an isolated pair of neutral Al and As atoms, lowest electronic state found, relative to the separate atoms by scalar-relativistic PBE0 (remark: not checked against measurements) => interaction energy ΔE_int at 1.1 Å 45.74 eV, interaction energy ΔE_int at 1.2 Å 30.70 eV, interaction energy ΔE_int at 1.3 Å 20.39 eV, interaction energy ΔE_int at 1.4 Å 13.14 eV, interaction energy ΔE_int at 1.5 Å 8.024 eV, interaction energy ΔE_int at 1.6 Å 4.469 eV
an isolated pair of neutral As and Tc atoms, lowest electronic state found, relative to the separate atoms by scalar-relativistic Hartree-Fock (remark: not checked against measurements) => interaction energy ΔE_int at 0.3 Å 8925.8 eV, interaction energy ΔE_int at 0.35 Å 5971.5 eV, interaction energy ΔE_int at 0.4 Å 4149.6 eV, interaction energy ΔE_int at 0.45 Å 3007.9 eV, interaction energy ΔE_int at 0.5 Å 2181.3 eV, interaction energy ΔE_int at 0.6 Å 1150.3 eV
single gas-phase pair of neutral Mg and Kr atoms, lowest electronic state found, relative to the separate atoms by scalar-relativistic PBE0 (remark: not checked against measurements) => interaction energy ΔE_int at 1.8 Å 5.802 eV, interaction energy ΔE_int at 2 Å 3.159 eV, interaction energy ΔE_int at 2.2 Å 1.824 eV, interaction energy ΔE_int at 2.4 Å 1.102 eV, interaction energy ΔE_int at 2.6 Å 0.681 eV, interaction energy ΔE_int at 2.8 Å 0.421 eV
single gas-phase pair of neutral N and Br atoms, lowest electronic state found, relative to the separate atoms by scalar-relativistic LDA (remark: not checked against measurements) => interaction energy ΔE_int at 0.125 Å 11481.0 eV, interaction energy ΔE_int at 0.15 Å 8261.6 eV, interaction energy ΔE_int at 0.2 Å 4742.5 eV, interaction energy ΔE_int at 0.25 Å 3037.4 eV, interaction energy ΔE_int at 0.3 Å 2057.3 eV, interaction energy ΔE_int at 0.35 Å 1406.6 eV
single gas-phase pair of neutral Ga and Lu atoms, lowest electronic state found, relative to the separate atoms by scalar-relativistic CCSD(T) (remark: not checked against measurements) => interaction energy ΔE_int at 1.6 Å 13.35 eV, interaction energy ΔE_int at 2 Å 1.904 eV, interaction energy ΔE_int at 2.2 Å -0.203 eV, interaction energy ΔE_int at 2.4 Å -1.195 eV
single gas-phase pair of neutral Mn and Au atoms, lowest electronic state found, relative to the separate atoms by scalar-relativistic CCSD(T) (remark: not checked against measurements) => interaction energy ΔE_int at 2.2 Å -1.438 eV
single gas-phase pair of neutral Li and Ba atoms, lowest electronic state found, relative to the separate atoms by scalar-relativistic MP2 (remark: not checked against measurements) => interaction energy ΔE_int at 1.5 Å 9.532 eV, interaction energy ΔE_int at 1.6 Å 7.079 eV, interaction energy ΔE_int at 1.8 Å 4.203 eV, interaction energy ΔE_int at 2 Å 2.814 eV, interaction energy ΔE_int at 2.2 Å 2.106 eV, interaction energy ΔE_int at 2.4 Å 1.501 eV
single gas-phase pair of neutral He and Ni atoms, lowest electronic state found, relative to the separate atoms by scalar-relativistic PBE0 (remark: not checked against measurements) => interaction energy ΔE_int at 0.05 Å 11065.8 eV, interaction energy ΔE_int at 0.07 Å 6963.3 eV, interaction energy ΔE_int at 0.1 Å 4096.3 eV, interaction energy ΔE_int at 0.125 Å 2874.2 eV, interaction energy ΔE_int at 0.15 Å 2114.2 eV, interaction energy ΔE_int at 0.2 Å 1234.6 eV
an isolated pair of neutral Sr and Bi atoms, lowest electronic state found, relative to the separate atoms by scalar-relativistic PBE0 (remark: not checked against measurements) => interaction energy ΔE_int at 0.35 Å 10668.1 eV, interaction energy ΔE_int at 0.4 Å 7363.1 eV, interaction energy ΔE_int at 0.45 Å 5168.8 eV, interaction energy ΔE_int at 0.5 Å 3701.8 eV, interaction energy ΔE_int at 0.6 Å 2044.5 eV, interaction energy ΔE_int at 0.7 Å 1210.3 eV
single gas-phase pair of neutral Be and Lu atoms, lowest electronic state found, relative to the separate atoms by scalar-relativistic CCSD(T) (remark: not checked against measurements) => interaction energy ΔE_int at 2.4 Å -0.272 eV
single gas-phase pair of neutral Zn and Au atoms, lowest electronic state found, relative to the separate atoms by scalar-relativistic CCSD(T) (remark: not checked against measurements) => interaction energy ΔE_int at 1.5 Å 18.61 eV, interaction energy ΔE_int at 1.6 Å 11.19 eV, interaction energy ΔE_int at 1.8 Å 3.374 eV, interaction energy ΔE_int at 2 Å 0.286 eV, interaction energy ΔE_int at 2.2 Å -0.780 eV
single gas-phase pair of neutral Ru and Ba atoms, lowest electronic state found, relative to the separate atoms by scalar-relativistic Hartree-Fock (remark: not checked against measurements) => interaction energy ΔE_int at 1.4 Å 44.88 eV, interaction energy ΔE_int at 1.5 Å 28.63 eV, interaction energy ΔE_int at 1.6 Å 18.31 eV, interaction energy ΔE_int at 1.8 Å 7.686 eV, interaction energy ΔE_int at 2 Å 3.468 eV, interaction energy ΔE_int at 2.2 Å 2.002 eV
single gas-phase pair of neutral Si and Ba atoms, lowest electronic state found, relative to the separate atoms by scalar-relativistic ωB97M-V (remark: not checked against measurements) => interaction energy ΔE_int at 2 Å 1.856 eV, interaction energy ΔE_int at 2.2 Å 0.070 eV, interaction energy ΔE_int at 2.4 Å -0.610 eV
an isolated pair of neutral Ne and V atoms, lowest electronic state found, relative to the separate atoms by scalar-relativistic PBE0 (remark: not checked against measurements) => interaction energy ΔE_int at 0.4 Å 1000.8 eV, interaction energy ΔE_int at 0.45 Å 712.5 eV, interaction energy ΔE_int at 0.5 Å 511.2 eV, interaction energy ΔE_int at 0.6 Å 278.0 eV, interaction energy ΔE_int at 0.7 Å 164.1 eV, interaction energy ΔE_int at 0.8 Å 104.2 eV
an isolated pair of neutral Rb and Sr atoms, lowest electronic state found, relative to the separate atoms by scalar-relativistic r2SCAN (remark: not checked against measurements) => interaction energy ΔE_int at 0.3 Å 8915.0 eV, interaction energy ΔE_int at 0.35 Å 5984.6 eV, interaction energy ΔE_int at 0.4 Å 4159.7 eV, interaction energy ΔE_int at 0.45 Å 3022.2 eV, interaction energy ΔE_int at 0.5 Å 2232.6 eV, interaction energy ΔE_int at 0.6 Å 1200.8 eV
single gas-phase pair of neutral Ga and Ta atoms, lowest electronic state found, relative to the separate atoms by scalar-relativistic Hartree-Fock (remark: not checked against measurements) => interaction energy ΔE_int at 0.8 Å 450.0 eV, interaction energy ΔE_int at 0.9 Å 273.1 eV
single gas-phase pair of neutral Ne and Br atoms, lowest electronic state found, relative to the separate atoms by scalar-relativistic r2SCAN (remark: not checked against measurements) => interaction energy ΔE_int at 2.8 Å 0.018 eV
single gas-phase pair of neutral P and Mn atoms, lowest electronic state found, relative to the separate atoms by scalar-relativistic MP2 (remark: not checked against measurements) => interaction energy ΔE_int at 1.8 Å 1.111 eV, interaction energy ΔE_int at 2 Å -0.131 eV
single gas-phase pair of neutral In and Sb atoms, lowest electronic state found, relative to the separate atoms by scalar-relativistic CCSD(T) (remark: not checked against measurements; less sure, as one determinant describes the pair poorly) => interaction energy ΔE_int at 0.9 Å 457.3 eV
single gas-phase pair of neutral Li and Ge atoms, lowest electronic state found, relative to the separate atoms by scalar-relativistic Hartree-Fock (remark: not checked against measurements) => interaction energy ΔE_int at 0.3 Å 794.9 eV, interaction energy ΔE_int at 0.35 Å 553.2 eV, interaction energy ΔE_int at 0.4 Å 403.0 eV, interaction energy ΔE_int at 0.45 Å 302.7 eV, interaction energy ΔE_int at 0.5 Å 230.7 eV, interaction energy ΔE_int at 0.6 Å 135.5 eV
single gas-phase pair of neutral He and Be atoms, lowest electronic state found, relative to the separate atoms by scalar-relativistic Hartree-Fock (remark: not checked against measurements) => interaction energy ΔE_int at 0.6 Å 24.91 eV, interaction energy ΔE_int at 0.7 Å 14.96 eV, interaction energy ΔE_int at 0.8 Å 9.297 eV, interaction energy ΔE_int at 0.9 Å 6.081 eV, interaction energy ΔE_int at 1 Å 4.263 eV, interaction energy ΔE_int at 1.1 Å 3.245 eV
an isolated pair of neutral Ba and Pb atoms, lowest electronic state found, relative to the separate atoms by scalar-relativistic LDA (remark: not checked against measurements) => interaction energy ΔE_int at 0.9 Å 603.6 eV, interaction energy ΔE_int at 1 Å 384.1 eV, interaction energy ΔE_int at 1.1 Å 249.2 eV
single gas-phase pair of neutral Mn and Fe atoms, lowest electronic state found, relative to the separate atoms by scalar-relativistic CCSD(T) (remark: not checked against measurements; less sure, as one determinant describes the pair poorly) => interaction energy ΔE_int at 1.3 Å 11.01 eV, interaction energy ΔE_int at 1.4 Å 7.190 eV, interaction energy ΔE_int at 1.5 Å 5.142 eV, interaction energy ΔE_int at 1.6 Å 4.064 eV
an isolated pair of neutral Ni and As atoms, lowest electronic state found, relative to the separate atoms by scalar-relativistic MP2 (remark: not checked against measurements) => interaction energy ΔE_int at 2 Å -1.986 eV